First-principles data

MACE-MPA-0 (machine-learned potential) predicts that Sc₄Sb₂BiP (P3̄m1) (remark: without LO-TO splitting) has a top zone-centre optical mode of 275 cm-1.
SevenNet-0 (machine-learned potential) gives Ta8Nb2VMo (I4/mmm) (remark: without LO-TO splitting) a top zone-centre optical mode of 151 cm-1.
SevenNet-0 (machine-learned potential) gives SrV3O8 (P21/m) (remark: without LO-TO splitting) a top zone-centre optical mode of 936 cm-1.
MACE-MPA-0 (machine-learned potential) predicts that K₂InBiBr₆ (R3) (remark: without LO-TO splitting) has a top zone-centre optical mode of 141 cm-1.
PET-OMat-S (machine-learned potential) predicts that Fe₂Co₂Ga (R3̄m) (remark: without LO-TO splitting) has a top zone-centre optical mode of 262 cm-1.
rVV10 gives IrPbTe₄ (P2/m) (remark: without LO-TO splitting) a top zone-centre optical mode of 150 cm-1.
DFT (PBEsol) gives ordered Ta₀.₃Nb₀.₇ (C2/m) (remark: without LO-TO splitting) a top zone-centre optical mode of 207 cm-1.
PET-OMat-S (machine-learned potential) predicts that Ir₇RhNi₂ (P3m1) (remark: without LO-TO splitting) has a top zone-centre optical mode of 247 cm-1.
MACE-MPA-0 (machine-learned potential) gives KBa₂BiO₅ (Immm) (remark: without LO-TO splitting) a top zone-centre optical mode of 545 cm-1.
PET-OMAD-S (machine-learned potential) predicts that CuHg2GaSe4 (Cm) (remark: without LO-TO splitting) has a top zone-centre optical mode of 231 cm-1.
DFT (PBEsol) predicts that ZnTiH₆ (Fm3̄m) (remark: without LO-TO splitting) has a top zone-centre optical mode of 1820 cm-1.
PET-OMat-S (machine-learned potential) predicts that Zr₂HfRh₃ (Immm) (remark: without LO-TO splitting) has a top zone-centre optical mode of 182 cm-1.
EAM (force field) gives CoMo₁₁ (Immm) (remark: without LO-TO splitting) a top zone-centre optical mode of 271 cm-1.
SevenNet-0+D3(BJ) (machine-learned potential) gives LaFI₂ (R3m) (remark: without LO-TO splitting) a top zone-centre optical mode of 205 cm-1.
rVV10 gives C₁₀H₂F₄O₂S (P1̄) (at 1 GPa) (remark: without LO-TO splitting) a top zone-centre optical mode of 3208 cm-1.
PET-OMat-S (machine-learned potential) predicts that ZrNi₂Ge₃ (I4/mmm) (remark: without LO-TO splitting) has a top zone-centre optical mode of 334 cm-1.
DFT (PBEsol) gives Ag₂PdO₂ (Immm) (+2% biaxial strain in the (010) plane) (remark: without LO-TO splitting) a top zone-centre optical mode of 467 cm-1.
Stillinger-Weber (force field) gives Hg₃ZnSTe₃ (R3m) (remark: without LO-TO splitting) a top zone-centre optical mode of 382 cm-1.
MACE-MPA-0 (machine-learned potential) predicts that MgSn4Te5 (I4/m) (remark: without LO-TO splitting) has a top zone-centre optical mode of 152 cm-1.
HSE06 hybrid DFT predicts that Ba₃Co (Cmmm) (remark: without LO-TO splitting) has a top zone-centre optical mode of 103 cm-1.
MACE-MPA-0 (machine-learned potential) predicts that Sc₂AlSb (Cmcm) (remark: without LO-TO splitting) has a top zone-centre optical mode of 307 cm-1.
In experiments on MgWO4 (wolframite, P2/c), the highest zone-centre phonon is 916.8 cm⁻¹ (298 K, highest Raman-active mode, Ag; infrared modes not listed, Raman spectroscopy). PET-OMat-S (machine-learned potential) predicts that MgWO₄ (I4₁/a) (remark: without LO-TO splitting) has a top zone-centre optical mode of 839 cm-1.
DFT (PBEsol) gives PbSb2O6-type SrSb2O6 (P-31m) (remark: without LO-TO splitting) a top zone-centre optical mode of 648 cm-1.
PET-OMat-S+D3(BJ) (machine-learned potential) predicts that BaFeTeO₆ (P312) (remark: without LO-TO splitting) has a top zone-centre optical mode of 664 cm-1.